DFT results

Calculations on ordered Ba1.5Sr1.5Ge2 [Amm2, no. 38] with r2SCAN yield a g(EF) of 0.84 per eV per atom. Calculations on Ti6RuSi2 [P-62m] with r2SCAN yield a g(EF) of 0.92 per eV per atom. Calculations on Cu2GaSeS2 [Cc, no. 9] with r2SCAN yield a g(EF) of 0.49 per eV per atom. With r2SCAN, we obtain for Zr3Pd2CuAl3 [P-62m] a g(EF) of 0.49 per eV per atom. Calculations on MgPt6Al5 [C2/m, no. 12] with r2SCAN yield a g(EF) of 0.27 per eV per atom. Calculations on Ca2Pt4ZnSb3 [P-4m2, no. 115] with r2SCAN yield a g(EF) of 0.42 per eV per atom. Calculations on Ba2UTiTe7 [Pnma, no. 62] with r²SCAN+rVV10 yield a g(EF) of 0.30 per eV per atom. Calculations on La2SbTe [Pmmn, no. 59] with r²SCAN+rVV10 yield a g(EF) of 0.45 per eV per atom. With r2SCAN, we obtain for AmZnSbO [P4/nmm, no. 129] a g(EF) of 0.60 per eV per atom. With r2SCAN, we obtain for Sc3Mg3PtSi2 [P-62m, no. 189] a g(EF) of 0.26 per eV per atom. Calculations on FePd3Zn2 [P4/mmm, no. 123] with r2SCAN yield a g(EF) of 0.45 per eV per atom. With r2SCAN, we obtain for La3Pt4In7 [C2/m] a g(EF) of 0.49 per eV per atom. With r2SCAN, we obtain for VNi2Ir [I-4m2] a g(EF) of 0.75 per eV per atom. Calculations on Co4Zn5 [I4/mmm, no. 139] with r2SCAN yield a g(EF) of 0.42 per eV per atom. With r2SCAN, we obtain for Au3Bi [P63/mmc] a g(EF) of 0.29 per eV per atom. With r2SCAN, we obtain for Ba2In6Sn3 [P-62m, no. 189] a g(EF) of 0.47 per eV per atom. With r2SCAN, we obtain for Zr5FeSn3 [P63/mcm] a g(EF) of 0.59 per eV per atom. Calculations on Cu3AsS [P21/m] with r2SCAN yield a g(EF) of 0.44 per eV per atom. Calculations on Zr4FeZn3 [P4/mmm] with r2SCAN yield a g(EF) of 0.49 per eV per atom. With r2SCAN, we obtain for Nb5Mn4P4 [I4/m, no. 87] a g(EF) of 0.53 per eV per atom. With r2SCAN, we obtain for Fe3Ir3Si2 [R3m, no. 160] a g(EF) of 0.49 per eV per atom. Calculations on Sc2TiGaC [P4/mmm] with r2SCAN yield a g(EF) of 0.45 per eV per atom. Calculations on LaNiAl4 [Pmma, no. 51] with r2SCAN yield a g(EF) of 0.60 per eV per atom. Calculations on Ba4O3 [R-3m, no. 166] with r²SCAN+rVV10 yield a g(EF) of 0.40 per eV per atom.